Simulation summary

## boron monoselenide (BSe), carbon at the boron position (CB) in a sheet, 1 in 32
r2SCAN results
work function Φ: 3.4 eV

## NbNiB2(001) surface (space group Pnma), 8.1 Å film
HSE06 results
work function Φ: 4.7 eV

## Sr5Bi3 (space group P63/mcm), germanium at the bismuth position (GeBi), 1 in 12
PBEsol results
ΔE_sub: 1.0 eV

## Li2H4O2BrI (space group Pmm2), neutral H vacancy (site 1 of 2), 40-atom cell
HSE06 results
average outward breathing displacement of the defect's nearest neighbours: 0.670 Å
max. displacement of host atoms: 0.726 Å

## SrLaAuSTe2 (space group Cmcm), (010) surface, 14.4 Å film
PBEsol results
ionisation energy: 3.5 eV

## BaSrMgS2I2 (space group I4mm)
r2SCAN results
ΔE_f: -2.1 eV per atom

## FeCo2Ni2(110) surface (space group I4mm), 3.5 Å film
PET-OMat-S (machine-learned potential) results
surface energy per unit area: 2.4 J/m2

## InSnSe3(001) surface (space group P-1), 21.6 Å film
LDA results
average DOS within approximately ±0.2 eV of the Fermi level: 0.236 states/eV per atom

## ditungsten boride (W2B) (space group I4/mcm), zinc at the tungsten position (ZnW), 1 in 16
HSE06 results
ΔE_sub: 1.5 eV

## rock-salt lead polonide(001) surface, 16.4 Å film
r2SCAN results
EA: 3.9 eV

## SrRh2B2(010) surface (space group Fddd), 4.7 Å film
PBEsol results
calculated band gap E_g: 0.0 eV

## Au5Ag7 (space group Pmm2), neutral Au interstitial, 36-atom cell
r2SCAN results
remark: doubtful
average DOS within approximately ±0.4 eV of the Fermi level: 0.244 states/eV per atom

## aluminium chloride (AlCl3) (space group R-3), two-dimensional (2D) nanosheet, 4 layers
r²SCAN+rVV10 results
EA: 2.2 eV

## CoPt3(111) surface (space group Pm-3m), 11.1 Å film
SCAN+rVV10 results
net magnetization: 0.7 Bohr magnetons per atom

## Cs2LiYI6 (space group Fm-3m), neutral yttrium vacancy (VY), 40-atom cell
DSH results
calculated widest gap in the density of states around E_F: 4.033 eV

## Cd6S4SeTe (space group P1)
HSE06 results
calculated widest gap in the density of states around E_F: 1.261 eV
calculated HOMO-LUMO gap: 1.261 eV